Task: estimate the HSE06 + one-dimensional multiphonon theory result for Sb_Si in quartz (SiO2) in P3221 (M_tot = 0 μ_B at q = +1, M_tot = 1 μ_B at q = 0) (remark: one vibration describes it poorly; depends on where the coupling is taken; such values missed their lab check badly, and real capture can be far faster).
Answer: hole-capture cross section of the 0 charge state at room temperature, direct multiphonon process 1.1e-19 cm², hole-capture cross section of the 0 charge state at 150 K, direct multiphonon process 3.9e-20 cm², hole-capture cross section of the 0 charge state at 450 K, direct multiphonon process 3.5e-19 cm², hole trapping coefficient at room temperature via direct multiphonon emission, trap charge state 0 prior to capture 6.3e-13 cm³/s and Ea(σp) near 300 K, q = 0 before capture 0.06 eV

Task: estimate the scalar-relativistic MP2 result for the N–Au pair (neutral atoms, isolated) (most stable electronic state found, E = 0 for the dissociated atoms) (remark: not checked against measurements).
Answer: pair interaction energy at an interatomic distance of 1.8 Å -1.385 eV